DFT results

[DFT (r2SCAN)] (100) calcium metagermanate perovskite surface (Pnma), 5.3 Å film: γ_surf = 1.03 J m⁻²
[rVV10] Hf2TiTe6 (C2/m): incompressibility = 28 GPa
[PBEsol+DMFT] (110) Pd2AgSn surface (Fm-3m), 6.8 Å film: maximum PM-phase persistent d-shell moment = 0.019 μB, max. instantaneous d moment = 0.658 μB, m*/m_band = 1.015
[BEEF-vdW] (010) Co6Al5Ge surface (Cmmm), 18.0 Å film: net magnetic moment μ = 0.03 μB/atom
[r2SCAN+SOC] TiRh4Zn2Ge (P4/mmm), lead replacing germanium (PbGe), 1 in 4 (remark: doubtful: it includes the strain energy of another functional's geometry): substitutional energy = 1.79 eV
[DFT (r2SCAN)] (10-11) Ni2AgSn4 surface (R-3m), 10.9 Å film: nearest-neighbor distance averaged over all atoms = 2.604 angstrom, height difference between the highest and lowest nuclei in the film = 9.661 angstrom, shortest interatomic distance d_min = 2.558 angstrom
[DFT (r2SCAN)] LiTl2SbCl6 (C2/m), neutral missing thallium atom (VTl), 30-atom cell: net μ_spin per cell = 1 μB, maximum atom-resolved spin moment = 0.206 μB
[hybrid DFT (HSE06)] VB3 (C2/m): average DOS within approximately ±0.4 eV of the Fermi level = 0.138 states/eV per atom
[DFT-PBEsol] Ca4Sn8Bi5Sb3 (Cm): density = 7.492 g/cc, nearest-neighbor distance averaged over all atoms = 3.237 angstrom, lattice parameter β (conventional cell) = 100.5 degrees, mean Bi–neighbor distance (12 nearest neighbors) = 3.491 angstrom, mean Sb–neighbor distance (12 nearest neighbors) = 3.445 angstrom
[hybrid DFT (HSE06)] Hf3Zr3C2P2 (Cm) (remark: doubtful: it includes the strain energy of another functional's geometry): mixing enthalpy with respect to Cmcm Zr3CP and Cmcm Hf3CP = -1.271 meV/atom
[DFT (r2SCAN)] zirconium monosulfide (P4/nmm), lead replacing zirconium (PbZr), 1 in 16: a-axis length = 3.622 angstrom, unit-cell edge length c = 5.642 angstrom, mean dopant-site bond length (CN = 6) = 2.872 angstrom, relative variation of the volume per atom = 2.842 %
[DFT-PBEsol] CdZn7S7Se (P3m1), bromine replacing selenium (BrSe), 1 in 4 (remark: doubtful: the moment doesn't fit the electron count, so bands are partly filled on this k-mesh): theoretical widest gap in the density of states around EF = 0.771 eV, theoretical HOMO-LUMO gap = 0.000 eV